Compound	System	Method	Remark	Average reaction energy per molecule [eV]	Adsorption reaction energy of the weakest-bound molecule in the layer (negative = exothermic) [eV]
amorphous TiO2 with 4.1 OH per nm²	full inhibitor layer of (dimethylamino)trimethylsilane (bound by SiMe3(NMe2) + H* → SiC3H9* + C2H7N), 1.46 nm² cell, 3.4 molecules per nm²	r2SCAN+rVV10	this method missed its lab check on layers' densities and losses; one patch of a glass that a learned potential made	-1.00	-0.99